Calculated properties

When Cr_Sn in ordered CdSn₀.₅Si₀.₅As₂ (#82) is calculated with the study of a defect (r2SCAN+rVV10, against HSE06's band edges), the defect's formation energy in mid-gap, under the growth that favours it is 1.26 eV and the defect's formation energy in mid-gap on its cheapest site, under the growth that favours it is 1.26 eV.
When double perovskite NbAlSr₂O₆ is calculated with r2SCAN, the density is 5.50 g/cm³, the energy above competing phases is -47 meV/atom and the cohesive energy is 6.36 eV/atom.
We ran the study of a defect (r2SCAN, against HSE06's band edges) on Scᵢ in γ-TeO₂ and found that its defect's formation energy in mid-gap, under the growth that favours it is 3.29 eV and its interstitial's formation energy in mid-gap, from its element is -4.31 eV.
When a (100)-oriented CuVTi surface (#129) is calculated with r2SCAN, the surface energy is 2.2 J/m2.
When a (110)-oriented CsCl-type FeV surface (no spin) is calculated with r2SCAN, the surface energy is 2.3 J/m2.
When NiLa₂Si (#38) is calculated with r2SCAN, the shear modulus is 18 GPa and the Young's modulus is 49 GPa.
We ran r2SCAN on a (210)-oriented HgSc₃N surface (#221) and found that its surface energy is 1.9 J/m2.
When PdBi₇Sb₂₄S₄₈ (#1) is calculated with r2SCAN+rVV10 (remark: the magnetic order is undecided), the magnetic moment is 0.0 μB/atom.
When a (001)-oriented CuZrSi surface (#62) is calculated with r2SCAN, the adsorption energy of H by r2SCAN is -1.06 eV, the adsorption energy of CH3 by r2SCAN is -0.10 eV and the adsorption energy of H less that of CH3 by r2SCAN is -0.97 eV.
When a (312)-oriented PdRuNb₆ surface (#200) is calculated with r2SCAN, the surface energy is 2.6 J/m2.
We ran r2SCAN on ordered Mg₀.₅Hg₀.₅O (#166) and found that its shear modulus is 29.4 GPa and its Young's modulus is 80.9 GPa.
When a (301)-oriented La₂S₃ surface (#62) is calculated with r2SCAN, the surface energy is 0.7 J/m2.